Within optB86b-vdW, neutral Te on the Mo site (next to 1 S, 3 Se and 2 Te) in Mo4S2Se5Te (Pm, no. 6) (24-atom supercell, elemental reference states) (remark: doubtful: it includes the strain energy of another functional's geometry) is found to have a defect formation enthalpy ΔH_f of 4.89 eV.
Within MS-B86bl, a neutral Nb vacancy in a sheet of PtNb2S6 (27-atom cell, from the pure elements) (remark: doubtful: it includes the strain energy of another functional's geometry) is found to have a defect formation enthalpy ΔH_f of 6.26 eV.